Computed values

At the r2SCAN level, a regular Si-O bond near the interface of SiO2 on relaxed Si0.25Ge0.75(001) (0.4 Å into the Si0.25Ge0.75 from interface 1, total charge 0, reaction: Si-O + H2 → Si-H + H-O) (remark: one path at one site in one model; the products have a lower arrangement; not checked against measurements) shows an energy of the final state with respect to the neutral site plus free H2 of 1.47 eV.